PET-OMAD-S (machine-learned potential) predicts that cadmium zinc telluride (Cd4ZnTe5) (R3m) (remark: without LO-TO splitting) has an ω_max(Γ) of 184 cm⁻¹.
PET-OMAD-S (machine-learned potential) predicts that tungsten molybdenum silicide (WMo2Si6) (C222) (remark: without LO-TO splitting) has an ω_max(Γ) of 409 cm⁻¹.